Simulation summary

| formula | space group | case | theory | remark | result |
|---|---|---|---|---|---|
| Bi3InS6 | R3m | +4.5% biaxial strain in the (0001) plane, other dimensions held | r²SCAN+D3(BJ) | - | lowest optical phonon at the zone centre (negative if imaginary) 11.17 cm⁻¹ |
| In3Ga2AsSb4 | R3m | - | vdW-DF3-opt1 | doubtful: it includes the strain energy of another functional's geometry | formation energy -0.10 eV per atom |
| Ca2CuO3 | Immm | -1% uniaxial strain along [100] | PBEsol+DMFT | - | largest lasting moment of a d shell in the paramagnet 0.751 μB; largest instantaneous moment of a d shell 0.905 μB |
| K2CuIrH6 | P-3m1 | - | PBEsol+SOC | - | hole mass (harmonic mean over directions) 1.892 m_e; shear modulus (Hill average) 12.52 GPa; Young's modulus (Hill average) 32.54 GPa; elastic constant C11 41.22 GPa; elastic constant C12 12.87 GPa |